Simulation summary

polar Pca2₁ Hf0.5Zr0.5O2 containing Gd on 12.5% of cation sites together with compensating O-site vacancies on 3.12% of O sites, (111) film, +2% epitaxial strain, one Hf14Zr14Gd4O62 SQS supercell
functional: PBEsol
remark: not checked against measurements; the polar phase is strongly distorted; linear only in small fields
mean static permittivity (at fixed strain): 38.5
static permittivity normal to the film (at fixed strain): 35.5
static permittivity along the long axis a (at fixed strain): 25.6
static permittivity along b (at fixed strain): 32.4
static permittivity along the polar axis c (at fixed strain): 57.4